At the VASP (PBE) level, a 1.1-µm-thick AlP layer doped at 1 × 10¹⁵ cm⁻³ (remark: an upper limit) shows a log10 tunnel current at BV of -20 A/cm².